Computed values

Calculations on rhombohedral Cs2Rb2Au7Sn2 (space group #160) with LAK yield an average DOS within approximately ±0.4 eV of the Fermi level of 0.243 states/eV per atom.

With DFT-r2SCAN, we obtain for a neutral carbon vacancy (site 3 of 3) in rhombohedral Ti8C5 (space group #166) (simulation box of 26 atoms) an average DOS within approximately ±0.4 eV of the Fermi level of 0.557 states/eV per atom.

Calculations on hexagonal TaSe2 (space group #194) with PBE+D3(BJ) (remark: doubtful) yield an average DOS within approximately ±0.4 eV of the Fermi level of 0.649 states/eV per atom.

Calculations on a substitutional platinum impurity at the nickel site (site 1 of 3) in monoclinic CoNi3Si4 (space group #6) (site fraction 1/12) with DFT-PBEsol yield an average DOS within approximately ±0.4 eV of the Fermi level of 0.285 states/eV per atom.

Calculations on tetragonal Ti2CN (space group #123) (+1% biaxial strain in the (001) plane) with DFT-PBEsol yield an average DOS within approximately ±0.4 eV of the Fermi level of 0.308 states/eV per atom.

Calculations on TaWN2 (space group Pmm2) with DFT-PBE yield an average DOS within approximately ±0.4 eV of the Fermi level of 0.395 states/eV per atom.

Calculations on P substituting for O (next to 4 Mg and 2 Zn) in Mg6CrZnO8 (space group P4/mmm) (1 in 16) with DFT-PBEsol yield an average DOS within approximately ±0.4 eV of the Fermi level of 0.041 states/eV per atom, a spin polarization ratio near the Fermi energy of 94.32 %, a total magnetization of the cell of 7 μB and a maximum spin magnetic moment on a single atom of 2.702 μB.

With DFT-PBE, we obtain for a neutral cadmium antisite on the magnesium site in orthorhombic ordered Mg0.5Cd0.5Se0.25Te0.75 (space group #47) (simulation box of 32 atoms) an average DOS within approximately ±0.4 eV of the Fermi level of 0.185 states/eV per atom.